First-principles data

At the r2SCAN+rVV10 level, a surface Si atom (bonded to 4 Ni and Si, and to N of the adsorbate; 0.1 Å above the adsorbate-free surface's top heavy atom; one of 2 alike) beside intact adsorbed ZrCp(NMe2)3 on bare, unpassivated NiSi(010) (space group No. 62, Pnma setting, b shortest) (surface coverage 0.44 nm⁻²) (remark: the thin slab distorts; the surface is metastable, as it has a lower form; partly dissociated, with a bond stretched by over 18%) shows a shortest bond length Si-Ni of 2.30 Å, a longest bond length Si-Ni of 2.41 Å, a bond length Si-Si of 2.49 Å and a bond length Si-N (to the adsorbate) of 1.88 Å.